gas-phase reaction Al(CH3CH(CH2)CH3)I2 → Al(CH3)I2 + CH3CHCH2 / RPBE//PBE0-D3(BJ) (remark: the same calculation in ωB97M-V missed its lab check on main-group barriers) / enthalpy of activation at 298 K for a single step 141.6 kJ/mol
cubic BAs (#216), Ge-on-As substitution (Ge_As), q = -1 / r2SCAN / isotropic on-site force constant of Ge 19.2 eV/Å²
clean Si(111)-2×2 with adatoms, band of the Si-Si stretch of SiH3 bonded to Si (mixed with the Si-Si stretch of SiH2 bonded to two Si; motion of the slab's own bonds; one mode per cell) at the reacting site after the step Si2H6(g) → Si2H5* + H* (at an adatom and the nearest rest atom (bare Si and bare Si)), supercell cross-section 1.5 nm² / rev-vdW-DF2 (remark: not checked against measurements; the product may have lower forms) / IR intensity per cell with the field normal to the surface 0.6 km/mol
third intermediate in the aqueous cleavage of the Ge-O bond of GeCl(OH)2-OGeH3 (a cluster model of GeO2) by F⁻, 3 further explicit waters, etchant at 1 mol/L, associative path; at this point: adduct / ωB97M-V/SMD//B3LYP-D4 / WBI of the Ge–O bond to the leaving group 0.36 / IAO atomic charge at the Ge centre 1.61 e / IAO-derived partial atomic charge on the O being displaced -0.79 e / Wiberg index of the Ge–F bond just formed 0.49
SiBr2I2/HfSi(210) adsorption system (Si-terminated surface, crystal axes chosen so that b < c < a) / detailed balance with unit sticking on rev-vdW-DF2 (remark: this method missed its lab check on binding energies; an adsorbate has partly split; some starts fell apart, so it may be short-lived) / log₁₀ of the desorption rate coefficient in s⁻¹ at 200 °C -16.9 / log₁₀ of the desorption rate coefficient in s⁻¹ at 300 °C -11.1 / log₁₀ of the desorption rate coefficient in s⁻¹ at 400 °C -7.0
an O vacancy holding two H in amorphous Ga-Zn oxide (Ga:Zn = 1:2), 7 sampled sites that can trap electrons, Fermi level at the conduction band minimum / HISS (remark: a learned potential made the glass; not checked against measurements) / site fraction with stable q = 0 86 % / site fraction with stable q = +2 14 %
CH2/Ir(111), clean surface, intact molecule, surface coverage 0.98 nm^-2 / r²SCAN+rVV10 (remark: at best metastable, as a reacted form is lower in r2SCAN+rVV10) / net Bader charge of the adsorbate -0.22 e / work function shift upon adsorption -0.24 eV / adsorbate spin magnetic moment from Hirshfeld partitioning (absolute value) 0.00 μB
a-SiN:H ([H] = 20 at.%, cell composition Si44N62H26), one Kr atom / r²SCAN on r²SCAN+rVV10 geometries (remark: not checked against measurements; the glass is a bond-switching model) / E_sol (most stable site, vs. free gas, < 0 if bound, median of 5 cells) 0.79 eV